RbSr2TaO5 (rubidium strontium tantalum oxide) (space group Immm, #71) by r²SCAN -> density ρ 5.957 g/cc, ⟨d_NN⟩ 2.226 angstrom, unit-cell edge length a 4.022 angstrom, unit-cell parameter b 6.295 angstrom, unit-cell edge length c 11.49 angstrom, avg. NN distance at the Sr site (7 neighbors) 2.591 angstrom